- ScHfCo2 (P4/mmm), (110) surface, 8.8 Å film: PBEsol+DMFT max. long-lived d moment (PM state) 0.259 μ_B, largest unscreened (instantaneous) d-shell local moment 1.454 μ_B, quasiparticle mass renormalization 1.399
- Sb₄S₃SeTe₂ (R3m), point defect I(S) (site 2 of 3), I doping level: 16.7%: MN15-L (remark: doubtful: the moment doesn't fit the electron count, so bands are partly filled on this k-mesh) total spin magnetic moment of the cell 0.889 μ_B, largest on-site spin moment 0.109 μ_B
- HfZr₄Zn(101) surface (P4/mmm), 12.2 Å thin film: MACE-MPA-0 (machine-learned potential) specific surface energy 1.65 J/m²
- NbMo₂S₂Se₄ (Cm): r²SCAN+D3(BJ) mean density of states in a window of roughly ±0.2 eV centred on EF 0.372 states/eV per atom
- Mg7Zn2Al2 (C2/m), (100) surface, 10.6 Å film: PBEsol specific surface energy 0.88 J/m²
- Zn2GaPN4 (Pmn21): r2SCAN directional harmonic mean hole mass ⟨1/mh*⟩⁻¹ 1.077 m_0, Hill shear modulus 107.3 GPa, VRH Young's modulus 272.6 GPa, isotropic Poisson ratio (VRH) 0.271, polycrystalline longitudinal elastic wave velocity vl 7.788 km/s, aggregate shear-wave velocity VS 4.368 km/s
- HfRuPdGa (I4̄m2), point defect Zr(Hf), on 1 of 8 sublattice sites: HSE06 (remark: doubtful: it includes the strain energy of another functional's geometry) substitution energy 0.05 eV
- TaW2Mo (F-43m), neutral Mo-on-W antisite (next to 4 Mo and 4 W), 32-atom cell: r2SCAN average nearest-neighbor outward relaxation at the defect site -0.002 Å, largest host-atom relaxation distance 0.003 Å
- Zr₃Fe₂Cu(110) surface (P4/mmm), 6.6 Å thin film: HSE06 (remark: doubtful: it includes the strain energy of another functional's geometry) specific surface energy 2.12 J/m²
- ScCu₈Sn₃ (P3m1), point defect V(Cu) (q = 0) (site 3 of 4), 36-atom supercell: r²SCAN+SOC mean density of states in a window of roughly ±0.4 eV centred on EF 0.355 states/eV per atom
- TbNi₂B₂C (I4/mmm): HSE12 computed electronic band gap 0.00 eV
- Ta4Pt4Si3Ge (Pm): SevenNet-0 (machine-learned potential) formation energy from the elements -0.70 eV per atom
- Ni₆SnSe₂(100) surface (I4mm), 3.6 Å thin film: HSE06 computed electronic band gap 0.00 eV
- Y₂NO (R3̄m), point defect As(N), on 1 of 7 sublattice sites: LDA (remark: doubtful: it includes the strain energy of another functional's geometry) substitution energy 3.87 eV
- Ti₄Ag₄Cu₄Al₃Ga (P4̄3m): TM (remark: doubtful: it includes the strain energy of another functional's geometry) ΔE_mix vs. F4̄3m TiAgCuAl and F4̄3m TiAgCuGa 0.061 meV per atom
- In₇As₅Sb₂ (I4̄m2), point defect As(Sb) (q = 0), 28-site supercell, all Δμ = 0 relative to the elemental phases: LDA (remark: doubtful: it includes the strain energy of another functional's geometry) ΔEf -0.12 eV
- Au15AgIn4 (P4/mmm), Zn substituting for In (site 2 of 2), 1 in 8: MACE-MPA-0 (machine-learned potential) substitution energy -0.03 eV
- CuAu-type NbIr, point defect Sb(Nb), on 1 of 16 sublattice sites: PBEsol mean density of states in a window of roughly ±0.4 eV centred on EF 0.772 states/eV per atom
- InGaB₂P₄ (Amm2): HSE06 computed largest energy gap near the Fermi level 0.819 eV, computed E_LUMO − E_HOMO 0.819 eV
- WPtAl (I4̄m2), point defect V(W) (q = 0) (next to 6 Al, 4 Pt and 2 W), 24-atom supercell: PBEsol mean density of states in a window of roughly ±0.4 eV centred on EF 0.568 states/eV per atom
- Mn₂Co₂SiGe (P6̄m2): PBEsol+DMFT computed electronic band gap 0.00 eV
- NbRh2Al3 (P4/mmm), Hg substituting for Al (8-fold site), 1 in 12: r²SCAN+SOC mean density of states in a window of roughly ±0.4 eV centred on EF 0.351 states/eV per atom
- Co₄Al₁₃ (Pnnm): PBEsol bulk modulus B0 128 GPa
- BaIr₄Si₄(001) surface (I4/m), 8.2 Å thin film: r²SCAN+SOC E_vac − EF 4.39 eV